DFT results

[Boltzmann equation in PBEsol] Zr2Ru3Sb2 (#160), temperature: 300: directionally averaged phonon thermal conductivity at 300 K calculated with PBEsol = 10.9 W/m·K
[Boltzmann equation in PBEsol] GeSi3 (I-42d), temperature: 300: directionally averaged phonon thermal conductivity at 300 K calculated with PBEsol = 57.9 W/m·K; vs expt.: Si0.75Ge0.25 (alloy, amorphous): thermal conductivity = 0.76 W/(m K) (298 K, cross-plane, sputtered film)
[Boltzmann equation in PBEsol] half-Heusler HfPtGe (#216), temperature: 300: directionally averaged phonon thermal conductivity at 300 K calculated with PBEsol = 18.4 W/m·K
[Boltzmann equation in PBEsol] chalcopyrite MgSiAs2 (I-42d): directionally averaged phonon thermal conductivity at 300 K calculated with PBEsol = 11.4 W/m·K
[Boltzmann equation in PBEsol] irarsite (IrAsS) (#198), temperature: 300: directionally averaged phonon thermal conductivity at 300 K calculated with PBEsol = 39.9 W/m·K
[Boltzmann equation in PBEsol] K4P2S6 (#12), temperature: 300: directionally averaged phonon thermal conductivity at 300 K calculated with PBEsol = 0.79 W/m·K
[Boltzmann equation in PBEsol] KZnP (#194): directionally averaged phonon thermal conductivity at 300 K calculated with PBEsol = 5.42 W/m·K
[Boltzmann equation in PBEsol] ordered Ge0.75Si0.25 (#122), temperature: 300: directionally averaged phonon thermal conductivity at 300 K calculated with PBEsol = 40.5 W/m·K
[Boltzmann equation in PBEsol] 2H-LiTaSe2 (#194), temperature: 300: directionally averaged phonon thermal conductivity at 300 K calculated with PBEsol = 3.99 W/m·K